Computed values

With ωB97M-V//ωB97X-D3(BJ), we obtain for the gas-phase dissociative electron attachment e⁻ + WF5Cl → WF4Cl + F⁻ (remark: not checked against measurements) a 0 K thermochemical limit for the reaction of 1.19 eV. Calculations on S replacing Si at the Σ11 (113)[1-10] STGB in fluorite-structure NiSi2 (one solute atom per 0.72 nm²) with RPBE (remark: not checked against measurements) yield a ΔW_sep per solute atom (Rice-Wang), solute at the most stable site of either fracture surface, negative for embrittlement of -0.67 eV. With r2SCAN ΔSCF on r2SCAN+rVV10 geometries, we obtain for a Cl atom (in BClH2N; bonded to B) of the adsorbed product of the step O-BCl2* + NH3 → O-BCl(NH2)* + HCl (earlier: BCl3 binds at O-H and loses Cl as HCl) on α-cristobalite SiO2(101) with 4.9 Q³ silanols/nm² (coverage 0.61 per nm²) (remark: not checked against measurements; the product may have lower forms) a Cl 2p3/2 binding energy minus that of Cl bonded to B in gaseous BCl3 of -1.06 eV, an initial-state contribution to the Cl 2p3/2 core-level shift relative to Cl bonded to B in gas-phase BCl3 of -0.40 eV and a Cl 2p3/2 final-state shift (screening part only) vs. B-bonded Cl in BCl3(g) of -0.66 eV. Calculations on Li2RhIn (space group F-43m) with PBEsol + Boltzmann transport with electron-phonon scattering (remark: the same calculation in r2SCAN missed its lab check on Hall coefficients for a constant mean free path) yield a low-field ordinary Hall constant at 295 K (positive if hole-like) of 0.707 ×10⁻¹⁰ m³/C and a Hall mobility limited by electron-phonon scattering at T = 295 K of 9.1 cm² V⁻¹ s⁻¹.